Simulation summary

Q: What does r2SCAN+rVV10 give for a substrate-free ultrathin film of anatase-type TiO₂ (parent space group I41/amd, (101) orientation, 4 cation layers) (2×1 cell, with 2 × (O added as a peroxide) on each face per 39 Å² cell) (remark: not checked against measurements; these methods wrongly put other TiO2 phases below rutile)?
A: The energy above the bulk rutile polymorph (P42/mnm) plus free O₂ at 0 K is 409.5 meV per cation and the relative energy of the corresponding bulk phase (bulk rutile, P42/mnm, taken as zero) is -4.3 meV per cation.